DFT results

| crystal | functional | remark | result |
|---|---|---|---|
| CHNH* dissociation into CH* and NH* on Ru(0001) | RPBE//rev-vdW-DF2 | - | Ea from the adsorbed reactant 0.91 eV |
| *CHCHCHCCHO + *O → *CHCHCHCCO + *OH on Cu(111) | optB88-vdW//rev-vdW-DF2 | the same calculation in rev-vdW-DF2 missed its lab check | energy barrier measured from the isolated adsorbed reactants 1.42 eV |